- gas-phase dissociative electron attachment e⁻ + SiMe2(iPr) → SiMe(iPr)⁻ + CH3: r2SCAN-D4//ωB97X-D3(BJ) (remark: not checked against measurements) thermodynamic energy threshold E_thr at 0 K 2.01 eV
- the aqueous cleavage of the Hf-O bond of Hf(OH)2F-OHf(OH)3 (a cluster model of HfO2) by H3PO4, 3 further explicit waters, etchant at 1 mol/L, a path on which the metal first binds the new group: ωB97M-V/SMD//B3LYP-D4 (remark: this method missed its lab check; includes the metal's uptake of water; the metal may hold too few waters; forms with a further bridge, which can be much lower, were left out) product complex (PC) electronic energy relative to infinitely separated reactants -178.4 kJ mol⁻¹
- bare W(110) surface, tetrakis(ethylmethylamido)hafnium adsorbed on a full inhibitor layer of aniline (bound by aniline → C6H6N* + ½ H2; 2.0 per nm²), in-plane cell area 1.48 nm²: r2SCAN+rVV10 (remark: not checked against measurements) adsorption energy of the intact molecule, negative when bound -1.17 eV
- Cu6/Rh(111), most stable isomer lying flat on the surface: DFT-PBEsol r_min(Cu-Cu) within the cluster 2.50 Å, shortest distance to a surface Rh atom 2.47 Å, Σq_Bader over the cluster atoms 0.55 e, net spin magnetization of the cluster by Hirshfeld partitioning 0.0 μ_B, metal–support adhesion energy of the whole cluster, with the free cluster held in its adsorbed shape (positive if bound) 10.93 eV